ScOI (scandium oxyiodide) (space group No. 129), (001) facet by r2SCAN+D4 -> ionisation energy 6.08 eV
BiCl3 (bismuth(III) chloride) (space group No. 147), (0001) facet by r2SCAN+rVV10 -> semilocal IP 7.48 eV, electron affinity χ from a semilocal functional 3.47 eV
MnPtSb (space group No. 216) by r2SCAN -> E_f -0.61 eV per atom
RbAcTiO4 (space group No. 19) by r2SCAN -> magnetic moment 0.00 μB per atom
ThTc2 (space group P63/mmc) by PBE -> E_f -0.12 eV per atom
Sr2RuH6 (space group Fm-3m) by r2SCAN -> crystallographic density Dx 4.29 g/cm^3, energy above the convex hull of competing phases -260 meV per atom, cohesive energy 3.36 eV per atom; vs observed: density 4.25 g/cm³ (fluorite-type metal lattice)
MnCu2Be (space group No. 123) by r2SCAN -> magnetic moment 0.00 μB per atom
PbSnF6 (space group No. 148) by r2SCAN+rVV10 -> calculated bandgap energy 5.67 eV